DFT results

cubic ZnIn2S4 [Fd-3m], Sm on In's site, in the growth that favours it most | r2SCAN with HSE06 band edges | formation energy with Fermi level in mid gap: 0.86 eV
orthorhombic MgTe₂O₅ [No. 60], carbon at the oxygen position (C_O), 4c position, (x, y, z) = (0, 0.44, 0.25), growth chemical potentials minimizing the defect's E_form | r2SCAN with HSE06 band edges (remark: further charges may be stable) | formation energy with Fermi level in mid gap: 5.20 eV
MgO [Fm-3m], Tm on Mg's site, in the growth that favours it most | r2SCAN with HSE06 band edges (remark: further charges may be stable) | formation energy with Fermi level in mid gap: 0.05 eV
1T-TiS₂ [No. 164], sulfur interstitial (Sᵢ), in the growth limit that most favours this defect | r2SCAN+rVV10 with HSE06 band edges (remark: further charges may be stable) | formation energy with Fermi level in mid gap: 1.30 eV
tetragonal zircon BiVO4 [I41/amd], interstitial Bi, in the growth that favours it most | r2SCAN with HSE06 band edges (remark: further charges may be stable) | formation energy with Fermi level in mid gap: 0.80 eV
hexagonal Tb₃CuSiSe₇ [No. 173], phosphorus at the silicon position (P_Si), in the growth limit that most favours this defect | r2SCAN with HSE06 band edges | formation energy with Fermi level in mid gap: 0.58 eV
cubic MgCd₃Te₄ [No. 215], fluorine at the tellurium position (F_Te), in the growth limit that most favours this defect | r2SCAN+rVV10 with HSE06 band edges | formation energy with Fermi level in mid gap: 2.18 eV
tetragonal Zn₃BeSe₄ [No. 121], vacancy on the selenium sublattice (V_Se), in the growth limit that most favours this defect | r2SCAN with HSE06 band edges | formation energy with Fermi level in mid gap: 2.02 eV
tetragonal Pr₂O₂Te [No. 139], interstitial hydrogen (Hᵢ), in the growth limit that most favours this defect | r2SCAN with HSE06 band edges | formation energy with Fermi level in mid gap: 1.59 eV
double perovskite Sr₂InTaO₆, interstitial hydrogen (Hᵢ), in the growth limit that most favours this defect | r2SCAN with HSE06 band edges | formation energy with Fermi level in mid gap: 1.14 eV
antifluorite K₂PtCl₆ [No. 225], interstitial lithium (Liᵢ), reservoirs: phases into which the host would decompose | r2SCAN+rVV10 with HSE06 band edges (remark: further charges may be stable) | formation energy with Fermi level in mid gap: 0.32 eV
trigonal Ag₂GaAlO₄ [No. 164], silver-on-gallium antisite defect (Ag_Ga), reservoirs: phases into which the host would decompose | r2SCAN with HSE06 band edges | formation energy with Fermi level in mid gap: 2.24 eV
monoclinic Zn₃SeS₂ [No. 9], cerium at the zinc position (Ce_Zn), Wyckoff position 4a at (0.02, 0.24, 0.5), chemical potentials most favourable to the defect | r2SCAN with HSE06 band edges (remark: further charges may be stable) | formation energy with Fermi level in mid gap: 1.52 eV
InAs, iodine at the arsenic position (I_As), in the growth limit that most favours this defect | r2SCAN+rVV10 with HSE06 band edges (remark: further charges may be stable) | formation energy with Fermi level in mid gap: 0.48 eV
cubic YSc₃O₆ [No. 206], vacancy on the oxygen sublattice (V_O), in the growth limit that most favours this defect | r2SCAN with HSE06 band edges (remark: further charges may be stable) | formation energy with Fermi level in mid gap: -1.37 eV
zinc-blende CdS, fluorine at the sulfur position (F_S), in the growth limit that most favours this defect | r2SCAN with HSE06 band edges (remark: further charges may be stable) | formation energy with Fermi level in mid gap: 0.38 eV